First-principles data

diffusion of the pair of substitutional O and a vacancy on N sites along the (10-13) twin boundary in WC-type TaN by RPBE (remark: not checked against measurements) -> segregation energy from the same defect in bulk TaN (negative if bound) -3.91 eV